First-principles data

We ran PBEsol+DMFT on the (10-10) surface of WCoGe (space group P-62m) (10.4-Å-thick slab) (remark: doubtful: the cells may differ in a second way, such as a distortion that only some of them made, so their differences needn't come from the stated change) and found that its quasiparticle mass enhancement is 1.267.

When the (100) surface of CrMnAl (space group I4mm) (5.7-Å-thick slab) is calculated with PBEsol+DMFT, the quasiparticle mass enhancement is 1.907.